DFT results

MgAlSi (space group P4/nmm) by rev-vdW-DF2 → E$_{f}$ -0.03 eV atom⁻¹
Ga$_{6}$Al$_{2}$NP$_{7}$ (space group Pm) by MACE-MPA-0+D3(BJ) (machine-learned potential) → compression modulus 90 GPa
FeS (space group P6$_{3}$/mmc) by DFT (PBE) → near-Fermi-level density of states (DOS, window half-width ≈ 0.2 eV) 1.037 states/eV per atom, average electron speed at the Fermi level 2.531 10⁵ m/s, spin polarization near the Fermi level -15.07 %
anti-Ruddlesden-Popper Ba$_{4}$Sb$_{2}$O, +3% [110] uniaxial strain, lateral dimensions fixed by PBE+D3(BJ) → elastic strain energy 7.433 meV per atom, tension-positive uniaxial stress 2.147 GPa
AuAg (space group Fd-3m) by DFT (PBE) → E$_{f}$ -0.04 eV atom⁻¹; vs experiment: Ag0.5Au0.5 (alloy, Fm-3m): formation enthalpy = -0.95 kcal/mol (solid solution)
VTaO4 (space group P-4m2), at 2.5 GPa by DFT (PBEsol) → cell parameter a 3.419 Å, c lattice constant 4.973 Å, mass density 8.452 g/cc, average nearest-neighbor distance 1.986 Å, average of the 8 shortest interatomic distances from the V site 2.137 Å
Ba3ZrHf2O9 (space group P4/mmm), +3% uniaxial strain along [001] by DFT-LDA → V/N 14.3 Å³ per atom
MgSnS2 (space group P4/nmm), at 6 GPa by DFT-LDA → V/N 19.3 Å³ per atom
YSc$_{2}$N$_{3}$ (space group C2/m), biaxially strained by +1% in the (100) plane by r2SCAN meta-GGA → elastic strain energy 3.299 meV per atom, mean in-plane stress (negative in compression) 4.371 GPa
Ta$_{2}$O$_{5}$ (space group Cmmm) by r2SCAN meta-GGA → computed bandgap energy 2.64 eV; vs experiment: Ta2O5 (phase not stated): band gap = 4.2 eV (300 K)
Cd8Se5Te3 (space group P3m1), -1% biaxial strain in the (0001) plane by DFT (PBEsol) → elastic strain energy 1.716 meV per atom, mean in-plane stress (negative in compression) -0.781 GPa
ordered In$_{0.5}$Ga$_{0.5}$P (space group Pmn2$_{1}$), biaxially strained by -2.25% in the (001) plane by DFT (PBE) (remark: doubtful) → average electronic part of the relative permittivity 11.00, directionally averaged long-wavelength refractive index 3.316